Calculated properties

| Formula | Symmetry | System | Theory | Remark | Result |
|---|---|---|---|---|---|
| β-Ga2O3 | C2/m | Zn on Ga's site, on the Ga site with 4 O neighbours at a mean 1.84 Å, net spin 1 μB at charge 0 and 0 μB at charge -1, in a metastable form at charge -1 | HISS | such barriers missed their lab check, and real ones can be far lower | classical capture barrier from the configuration-coordinate curves (electron capture at charge 0) 0.82 eV; Marcus capture barrier (electron capture at charge 0) 0.95 eV |
| interstitial C near the interface of SiO2 on 4H-SiC(11-20) | - | 0.7 Å into the amorphous SiO2 from interface 2, bonded to 1 C + 1 O at charge +2, bonded to 1 C + 1 O + 1 Si at charge -2 | HISS | one site in one model; shallow levels aren't counted | stable charge with the Fermi level at the VBM of 4H-SiC 2 e; stable charge with the Fermi level at the CBM of 4H-SiC -1 e |
| GaAs (F-43m) with Y on 6.25% of the Ga sites (1.4×10²¹ cm⁻³) | - | periodic array of neutral dopants, at the undoped r2SCAN lattice, no spin-orbit coupling | TASK on r2SCAN geometries | not checked against measurements | mean energy of the lowest Y d level in the conduction band (above the valence band edge) 2.93 eV; bottom of the lowest Y d level in the conduction band (above the valence band edge) 2.27 eV; top of the lowest Y d level in the conduction band (above the valence band edge) 3.29 eV; filling of the lowest Y d level in the conduction band 0.0 %; share on Y of the lowest Y d level in the conduction band 33 % |
| Si(100)-(2×1), with one H on each dimer atom | - | etch step (*Si)2(*SiH)SiI + HI(g) → (*Si)(*SiH)SiI2 + *SiH (HI breaking the Si-Si back bond), 1.18 nm² cell | r2SCAN+rVV10 | this method missed its lab check on barriers; a lower path may exist | activation barrier (from the adsorbed state) 1.58 eV; transition-state energy (relative to the separated reactants) 1.38 eV; reverse barrier 0.38 eV; overall barrier (largest rise from any state to a later one) 1.58 eV |
| Al1 N1 | - | Zn-Hf pair (ZnAl–HfAl), charge +1, spin 1/2, about Cs symmetry, nucleus: N with 3 Al at 1.85 to 1.88 Å and 1 Zn at 1.96 Å, 3.31 Å from the atom with the most spin, mean of 2 alike | DD-PBE0 on HSE06 geometries | - | isotropic ¹⁴N hyperfine coupling a 2.31 MHz; axial ¹⁴N hyperfine coupling b (A∥ = a + 2b) 3.14 MHz; quadrupole coupling eQVzz/h of ¹⁴N 1.08 MHz; net spin on the atom (in its Voronoi cell) 0.058 electrons |
| an extra Zn atom in amorphous Ta3N5 | - | Fermi level at mid-gap | PBEsol on r2SCAN geometries | not checked against measurements; a learned potential made the glass | most stable charge state 2 e |
| an O vacancy holding one H in amorphous In-W-Zn oxide (In:W:Zn = 3:1:2) | - | - | DD-PBE0 | a learned potential made the glass; not checked against measurements; leaves out levels buried in the valence band | standard deviation over sites of the filled Kohn-Sham defect level (charge -1) 0.35 eV |
| gaseous Ir(EtCp)(CO)2 | - | - | ωB97X-D3(BJ) | - | dipole moment 3.84 D |